cubic CaAuBi(110) surface in F-43m, slab thickness = 4.8 Å
functional: HSE12s
remark: doubtful: it includes the strain energy of another functional's geometry
surface energy: 0.64 J/m²

monoclinic Ca2Pd6Ga in C2/m
functional: HISS
density of states within about 0.4 eV of the Fermi level: 0.235 states/eV per atom

orthorhombic Pt4NiCu11 in Fmmm, neutral Cu vacancy defect (VCu) (site 4 of 5), supercell size: 32 atoms, reference: pure elements
functional: r²SCAN
formation energy: 1.35 eV

Mn3Sb, (111)-cut slab, approx. thickness 9 Å, Ni instead of the outermost Mn
functional: PBEsol+SOC
work function: 4.55 eV

tetragonal In4As3Sb in I-42m, neutral Sb vacancy defect (VSb), supercell size: 32 atoms, reference: pure elements
functional: WC
remark: doubtful: it includes the strain energy of another functional's geometry
formation energy: 2.34 eV

tetragonal Li2SrSnSe4(100) surface in I-42m, slab thickness = 3.5 Å
functional: GGA-PBEsol
ionization energy: 6.00 eV

Zn3SiGe2P6 in C2
functional: r²SCAN
transverse speed of sound in a polycrystal: 3.781 km/s
elastic Debye temperature: 463.4 K

monoclinic Zr4Mo4CN7 in Pm
functional: GAM
density of states within about 0.4 eV of the Fermi level: 0.419 states/eV per atom

tetragonal Sc5GeTe4(100) surface in I4/m, slab thickness = 4.6 Å
functional: r²SCAN
mean distance to the nearest neighbour: 2.767 Å
distance between the film's outermost nuclei: 4.202 Å
shortest distance between two atoms: 2.683 Å

tetragonal FeCoGa(100) surface in I4mm, slab thickness = 5.7 Å
functional: r²SCAN
surface energy: 1.90 J/m²

rhombohedral AgTlO2 in R-3m, Au-on-Ag substitution (AuAg), 25% Au substitution
functional: v2-sregTM
density of states within about 0.4 eV of the Fermi level: 0.260 states/eV per atom

orthorhombic Cs2ZnSi(010) surface in Cmcm, slab thickness = 7.8 Å
functional: r²SCAN
surface energy: 0.28 J/m²

orthorhombic TiVO4 in Pnc2, neutral vanadium vacancy defect (Va_V), 24-atom supercell
functional: vdW-DF2
density of states within about 0.4 eV of the Fermi level: 0.251 states/eV per atom
spin polarisation near the Fermi level: -27.21 %
net spin moment of the cell: 1 μB
largest spin moment on one atom: 0.302 μB

tetragonal RbNaMg2P2 in P4mm, neutral Na vacancy defect (VNa), 24-atom supercell
functional: DD-RSH-CAM
computed gap between filled and empty levels: 0.000 eV
largest spin moment on one atom: 0.097 μB

tetragonal Co2ZnGe in P4/mmm, Ni-on-Co substitution (NiCo), 1 in every 16 substituted
functional: r²SCAN
remark: doubtful: the cells may be in different spin or electronic states, so their differences needn't come from the stated change
density of states within about 0.4 eV of the Fermi level: 0.489 states/eV per atom

Hf6Zr2N in Fm-3m, neutral Hf vacancy, 36-atom cell
functional: GGA-PBEsol
density of states within about 0.4 eV of the Fermi level: 1.024 states/eV per atom